{"compound": "Mn3ZrS5", "space_group": "C2/m", "method": "PET-OMat, harmonic, on a structure that the potential relaxed and DFT didn't", "lowest Γ-point optical phonon frequency from a machine-learned potential (negative if imaginary) [1/cm]": 31, "MLIP highest zone-center phonon frequency without the non-analytical correction [1/cm]": 350, "lowest cell-doubling zone-boundary phonon frequency (MLIP, imaginary modes shown as negative) [1/cm]": 16, "frequency of the most unstable phonon mode with a machine-learned interatomic potential (negative, or 0 if all modes are stable) [1/cm]": 0, "highest phonon wavenumber calculated with a machine-learning force field [1/cm]": 351, "MLIP-predicted mean phonon wavenumber [1/cm]": 190}
{"compound": "rhombohedral BiLiPo2", "space_group": "R-3m, no. 166", "system": "(10-14) surface", "method": "r²SCAN+rVV10", "surface formation energy [J/m2]": 0.35}
{"compound": "rhombohedral CaCuS2Sn", "space_group": "R-3m, no. 166", "method": "r2SCAN", "D_calc [g/cc]": 4.11, "energy relative to the most stable decomposition products [meV per atom]": 217, "cohesive energy per atom [eV atom⁻¹]": 3.99, "electronic density of states at the Fermi level N(E_F) [per eV per atom]": 0.35}
{"compound": "cubic H6K2MnV", "space_group": "Fm-3m, no. 225", "method": "r2SCAN", "largest local moment [Bohr magnetons]": 3.82, "net magnetization [T]": 0.77, "energy gain of the FM state over the most stable alternative spin configuration [meV per magnetic atom]": 24}
{"compound": "cubic LaPtSb", "space_group": "F-43m, no. 216", "method": "r²SCAN, for one domain at 0 K", "magnitude of d_33 along [001] [pC/N]": 0.0}
{"compound": "tetragonal P2Si3Zn", "space_group": "I-4m2, no. 119", "method": "LAK", "atomic volume [Å³ per atom]": 19.8}
{"compound": "Li3BaCuTe3", "space_group": "Pmm2", "method": "AFQMC on cohesion (with the RPA's size correction)", "auxiliary-field QMC cohesive energy E_coh [eV atom⁻¹]": 3.37, "relative correlation contribution to the cohesive energy [%]": 36}
{"compound": "LiSi3BO8", "space_group": "P-1", "method": "r2SCAN", "atomic volume [Å³ per atom]": 10.5}
{"compound": "trigonal In2Mo2O9", "space_group": "P-3, no. 147", "method": "the learned potential PET-MAD, at its own relaxed structure and not DFT's", "volume after relaxation with a machine learning potential [Å³ per atom]": 12.78, "MLFF-predicted E_form after MLFF relaxation [eV atom⁻¹]": -1.842, "machine-learned force field energy above the hull of competing phases at MLFF-optimised geometries [meV per atom]": 167}
{"compound": "orthorhombic Ni2Pd6Sb", "space_group": "Immm, no. 71", "method": "r2SCAN", "remark": "the magnetic order is undecided", "net spin moment [μB/atom]": 0.00}
{"compound": "monoclinic LaMo2O6", "space_group": "C2/m, no. 12", "method": "r²SCAN+U", "remark": "not an altermagnet", "current spin polarization along the optimal direction [%]": 0.00, "maximum altermagnetic spin splitting [eV]": 0.00, "average altermagnetic (AM) splitting of opposite-spin bands [eV]": 0.000}
{"compound": "Sc3AsO6", "space_group": "P21/c", "method": "r²SCAN+rVV10", "atomic volume [Å³ per atom]": 14.2}